Calculated properties

WCoCuAl (P4mm), (110) surface, 5.9 Å film | r2SCAN+rVV10 (remark: doubtful: it includes the strain energy of another functional's geometry) | specific surface energy 2.63 J/m^2
fluorite-type CoSi2 (Fm-3m) | DFT-PBEsol | formation energy from the elements -0.56 eV/atom [experiment: formation enthalpy -24.6 kcal/mol (298 K)]
Mg3AsSb (Pmm2), neutral Mg interstitial, 30-atom cell, from the pure elements | PET-OMat-S (machine-learned potential) | formation energy 0.40 eV
Ti3O (P-31c), neutral Ti vacancy, 48-atom cell, Ti-rich | DFT-r2SCAN | formation energy 3.00 eV
GeSi2N4 (P21/m, monoclinic), neutral nitrogen vacancy (V_N) (site 2 of 4), 28-atom cell | DFT-HSE06 (remark: doubtful: a missing or small moment may come from starting with too little spin, or none) | computed largest energy gap near the Fermi level 1.988 eV | computed energy gap between occupied and unoccupied states 0.000 eV | cell spin magnetic moment 0.000 μ_B | largest atomic spin magnetic moment 0.000 μ_B
BeSnAs2 (R3m, rhombohedral) | PET-OMat-S (machine-learned potential) | volume per atom 23.0 A^3/atom
tungsten phosphide (WP) (P-6m2, hexagonal), (11-20) surface, 9.6 Å film | DFT-PBEsol | WF 4.79 eV
In2AlP2As (P3m1) | DFT-PBE | computed minimum direct band gap 0.808 eV
zinc-blende SiGe (F-43m), neutral Si-on-Ge antisite, 54-atom cell, Ge-rich | DFT-r2SCAN | formation energy -0.09 eV
CoPd (Pmmm, orthorhombic), (110) surface, 4.2 Å film | PET-OMat-S (machine-learned potential) | specific surface energy 1.51 J/m^2
MnP-type platinum silicide, silver on the platinum site (Ag_Pt), 25% Ag | WC | electronic density of states near the Fermi level (within about 0.4 eV) 0.311 states/eV per atom
In2Al4AsP5 (P3m1, trigonal) | PET-OMat-S (machine-learned potential) | formation energy from the elements -0.45 eV/atom